Calculations on a Zn atom (bonded to 4 O; 3.40 Å from the defect) at an O vacancy holding one H (charge +1; as H on metal; the missing O was bonded to 1 In and 3 Zn; nearest metals In at 1.8 Å, Zn at 2.1 Å, Zn at 2.2 Å, Zn at 2.2 Å and In at 3.3 Å) in amorphous In-Zn oxide (In:Zn = 1:3) with HSE06 on r²SCAN geometries (remark: such values missed their lab check; a learned potential made the glass) yield a ⁶⁷Zn NQCC (C_Q) of 15.7 MHz. Calculations on a Zn atom (bonded to 5 O; 3.38 Å from the defect) at an O vacancy with one H 2.3 Å away (charge -1; as H on metal; the missing O was bonded to 1 Ga and 3 Zn; the metals nearest to the vacant site are Zn at 1.3 Å, Ga at 1.5 Å, Zn at 2.0 Å, Zn at 2.4 Å and Zn at 3.5 Å) in non-crystalline Ga-Zn oxide of metal composition Ga:Zn = 1:5 with DFT (r2SCAN) (remark: such values missed their lab check; a learned potential made the glass; metals trap two of the electrons, and in HSE06 such forms are almost never as stable as charge +1) yield a ⁶⁷Zn NQCC (C_Q) of -14.9 MHz and an asymmetry parameter η of the electric field gradient tensor of 0.41. Calculations on a Zn atom (bonded to 4 O; 2.81 Å from the defect) at interstitial H (charge -1; as a hydroxyl; nearest metals Zn at 2.5 Å, Zn at 2.5 Å, In at 2.7 Å, Zn at 2.7 Å and Zn at 2.8 Å) in amorphous oxide with a metal composition of In:Ga:Zn = 1:1:4 with LAK on r²SCAN geometries (remark: such values missed their lab check; a learned potential made the glass; metals trap two of the electrons, and in HSE06 such forms are almost never as stable as charge +1; includes a lasting rearrangement of the glass) yield a ⁶⁷Zn NQCC (C_Q) of -25.5 MHz. With r²SCAN with semicore states, we obtain for a Zn atom (bonded to 4 O at 1.91 to 2.04 Å) in amorphous oxide with a metal composition of In:Ga:Zn = 1:2:1 (quenched sample no. 6, free of defects) (remark: such values missed their lab check; a learned potential made the glass) a ⁶⁷Zn NQCC (C_Q) of -16.1 MHz. With HSE06 on r²SCAN geometries, we obtain for a Zn atom (bonded to 4 O; 3.58 Å from the defect) at an O vacancy with one H 2.5 Å away (charge -1; as H on metal; the missing O was bonded to 4 In; the metals nearest to the vacant site are In at 1.6 Å, In at 1.9 Å, In at 2.4 Å, In at 2.6 Å and Zn at 3.6 Å) in amorphous In-Zn oxide (In:Zn = 2:1) (remark: such values missed their lab check; a learned potential made the glass; it may ionize in a larger cell; metals trap two of the electrons, and in HSE06 such forms are almost never as stable as charge +1) a ⁶⁷Zn NQCC (C_Q) of 10.4 MHz. With LAK on r²SCAN geometries, we obtain for a Zn atom (bonded to 3 O and 1 H; to 4 O without the defect; 1.72 Å from the defect) at an O vacancy holding one H (charge +1; as H on metal; the missing O was bonded to 1 In and 3 Zn; nearest metals Zn at 2.0 Å, Zn at 2.2 Å, In at 2.6 Å, Zn at 2.7 Å and Zn at 3.2 Å) in amorphous In-Zn oxide (In:Zn = 1:5) (remark: such values missed their lab check; a learned potential made the glass) a ⁶⁷Zn NQCC (C_Q) of 16.5 MHz. Calculations on a Zn atom (bonded to 4 O; 4.00 Å from the defect) at an O vacancy (charge 0; the missing O was bonded to 4 Zn; nearest metals Zn at 1.5 Å, Zn at 1.6 Å, Zn at 1.7 Å, Zn at 2.9 Å and Zn at 3.2 Å) in amorphous oxide with a metal composition of In:Ga:Zn = 5:1:6 with LAK on r²SCAN geometries (remark: such values missed their lab check; a learned potential made the glass; the sign means little, as η is near 1) yield a ⁶⁷Zn NQCC (C_Q) of 22.0 MHz. Calculations on a Zn atom (bonded to 4 O; to 5 O without the defect; 2.31 Å from the defect) at an O vacancy holding one H (charge +1; as H on metal; the missing O was bonded to 1 Ga and 3 Zn; nearest metals Ga at 1.8 Å, Zn at 2.0 Å, Zn at 2.3 Å, Zn at 2.8 Å and Ga at 3.4 Å) in amorphous oxide with a metal composition of In:Ga:Zn = 1:3:6 with HSE06 on r²SCAN geometries (remark: such values missed their lab check; a learned potential made the glass; the sign means little, as η is near 1) yield a ⁶⁷Zn NQCC (C_Q) of -41.4 MHz. Calculations on a Zn atom (bonded to 4 O and 1 H; to 6 O without the defect; 2.23 Å from the defect) at an O vacancy holding one H (charge -1; as H on metal; the missing O was bonded to 3 Ga and 1 Zn; nearest metals Ga at 1.6 Å, Ga at 1.7 Å, Ga at 2.3 Å, Zn at 2.6 Å and Ga at 3.4 Å) in non-crystalline Ga-Zn oxide of metal composition Ga:Zn = 5:1 with DFT (r2SCAN) (remark: such values missed their lab check; a learned potential made the glass; metals trap two of the electrons) yield a ⁶⁷Zn NQCC (C_Q) of 20.5 MHz and an asymmetry parameter η of the electric field gradient tensor of 0.22. With HSE06 on r²SCAN geometries, we obtain for a Zn atom (bonded to 5 O; 2.82 Å from the defect) at an O vacancy holding one H (charge -1; as H on metal; the missing O was bonded to 2 Ga and 1 Zn; nearest metals Ga at 1.5 Å, Ga at 1.6 Å, Zn at 2.0 Å, Ga at 3.5 Å and Zn at 3.5 Å) in amorphous In-Ga-Zn oxide (In:Ga:Zn = 1:3:2) (remark: such values missed their lab check; a learned potential made the glass; metals trap two of the electrons, and in HSE06 such forms are almost never as stable as charge +1) a ⁶⁷Zn NQCC (C_Q) of -25.4 MHz. Calculations on a Zn atom (bonded to 4 O; 3.84 Å from the defect) at interstitial H (charge -1; as a hydroxyl; nearest metals Zn at 2.4 Å, Zn at 2.4 Å, Zn at 2.4 Å, Zn at 2.4 Å and In at 2.5 Å) in non-crystalline In-Zn oxide of metal composition In:Zn = 1:2 with HSE06 on r²SCAN geometries (remark: such values missed their lab check; a learned potential made the glass; it may ionize in a larger cell; metals trap two of the electrons, and in HSE06 such forms are almost never as stable as charge +1) yield a ⁶⁷Zn NQCC (C_Q) of -28.8 MHz. Calculations on a Zn atom (bonded to 3 O; to 4 O without the defect; 2.82 Å from the defect) at an O vacancy with one H 3.8 Å away (charge -1; as H on metal; the missing O was bonded to 2 Ga and 1 Zn; the metals nearest to the vacant site are Zn at 1.7 Å, Ga at 1.8 Å, Zn at 2.1 Å, Zn at 2.4 Å and Zn at 2.8 Å) in amorphous Ga-Zn oxide (Ga:Zn = 1:2) with LAK on r²SCAN geometries (remark: such values missed their lab check; a learned potential made the glass; metals trap two of the electrons, and in HSE06 such forms are almost never as stable as charge +1) yield a ⁶⁷Zn NQCC (C_Q) of 55.8 MHz.